DFT results

Compound & Symmetry & System & Functional & Remark & Result \\
\hline
inward diffusion of N at the Mo(111) surface & - & the most weakly bound atom of an adsorbed layer of 5.8 N atoms/nm² (3 per cell), with the others left on the surface, from its most stable site up to 2.15 Å deep to that 2.15 to 4.3 Å deep & r2SCAN+rVV10 on rescaled rev-vdW-DF2 geometries & not checked against measurements & overall classical barrier height (ZPE excluded) 1.70 eV \\
protonolysis reaction Al(CH3)ClI(g) + HI(g) → AlClI2(g) + CH4(g) & - & - & transition-state theory with Eckart tunneling on PW6B95-D3(BJ)//ωB97X-D3(BJ) & the same calculation in ωB97M-V missed its lab check on rates & log₁₀[k∞(100 °C)/(cm³ molec⁻¹ s⁻¹)] -16.7; log₁₀[k∞(200 °C)/(cm³ molec⁻¹ s⁻¹)] -16.2; log₁₀[k∞(300 °C)/(cm³ molec⁻¹ s⁻¹)] -15.8; log₁₀[k∞(400 °C)/(cm³ molec⁻¹ s⁻¹)] -15.4 \\
InP & - & P–P defect pair (P(In)–P(In)), charge +1, spin 1/2, about C1 symmetry, nucleus: P with 3 P at 2.18 to 2.26 Å, part of the defect, 2.63 Å from the atom with the most spin & DD-PBE0 on HSE06 geometries & this charge is never the stable one & net unpaired spin inside the atomic Voronoi polyhedron 0.215 electrons \\
dissociation of adsorbed Rh(hfac)(CO)2 into adsorbed Rh(CF3C(O)CC(CF3)O)(CO)2 and adsorbed H on Rh(211) carrying 5.6 preadsorbed CH3 per nm² & - & 1.78 nm² cell, hfac: hexafluoroacetylacetonate & rev-vdW-DF2 & - & C-H bond length in the transition state (breaking bond) 1.66 Å; imaginary frequency of the transition state (magnitude, rigid slab) 767 cm^-1; net Bader charge of the adsorbate at the transition state -1.23 e; ΔE_ZPE‡ for the forward reaction -0.15 eV \\
P on Si's site with added H near the interface of Si4O5N2 on Si(001) & - & 7.7 Å into the Si from interface 1 & DFT-r2SCAN & one site in one model; one charge is only metastable; its depth differs with its charge; the same calculation in HSE06 missed its lab check & +1/0 CTL with respect to the VBM of Si -0.07 eV \\
rutile TiO2 & - & Ru-on-Ti substitution, total magnetic moment 1 μB for q = -1 and 0 μB for q = -2 & DFT-r2SCAN & depends on the cell's size; the host also self-traps holes; such barriers missed their lab check, and real ones can be far lower & hole capture barrier Eb (classical, CCD, initial charge state q = -2) 1.35 eV; Marcus barrier for hole capture in charge state -2 1.28 eV \\
Ir(acac)(CO)2 adsorbed on Ir(211) precovered with 5.5 H per nm² & - & 1.82 nm² cell, acac: acetylacetonate & r2SCAN+rVV10//rev-vdW-DF2 & the same calculation in rev-vdW-DF2 missed its lab check on clean surfaces; an adsorbed state may be short-lived & adsorption energy ΔE_ads (exothermic negative) -3.56 eV; shift in adsorption energy vs. the clean surface (positive if weaker) 1.54 eV \\
cubic Ag & Fm-3m & Te substituting for Ag at the (111) coherent twin boundary & r2SCAN (VASP) & not checked against measurements & E_seg at the site nearest the fault plane, negative for binding -0.031 eV \\
wurtzite AlN & P63mc & Be on Al's site next to Ge on Al's site, charge -1, spin 1/2, about Cs symmetry, nucleus: Al with 4 N at 1.89 to 1.91 Å, 2.94 Å from the atom with the most spin, mean of 2 alike, the higher in isotropic coupling's size of 2 such & DD-PBE0 on HSE06 geometries & this charge is never the stable one; the isotropic part lacks core polarization & ²⁷Al isotropic hyperfine coupling constant -9.67 MHz; b(²⁷Al) = (A∥ − A_iso)/2 1.86 MHz \\
4H-SiC(0001), with one OH on each top Si atom & - & band of the Si-O stretch of OH bonded to Si (the lower in wavenumber of 2 such; 10 modes per cell) at the reacting site before the step O-H* + HfCl4 → O-HfCl3* + HCl, 1.0 nm² cell & r2SCAN+rVV10 & an idealized termination & lower end of the band's harmonic frequency range 839 cm^-1; harmonic vibrational frequency of the band's highest mode 867 cm^-1 \\
the reaction SiH3CH3* → CH3* + SiH3* on Ru/Si-terminated CsCl-type RuSi(110) precovered with 3.1 PF3 per nm² & - & 0.97 nm² cell & rev-vdW-DF2 & the surface itself rearranges & C-Si bond length in the transition state (breaking bond) 2.35 Å; imaginary frequency of the transition state (magnitude, rigid slab) 129 cm^-1; net Bader charge of the adsorbate at the transition state -0.03 e; ΔE_ZPE‡ for the forward reaction -0.06 eV \\
orthorhombic PtSi & Pnma & unsupported nanowire of diameter 0.95 nm with its axis along [001], made, 28 atoms per unit cell, composition Pt14Si14 & PBEsol on rescaled r2SCAN geometries & not checked against measurements; partly reconstructed from the ideal cut & energy per atom relative to the bulk crystal at 0 K 0.737 eV atom⁻¹; excess energy normalized by the nominal surface area at 0 K 1.87 J m-2 \\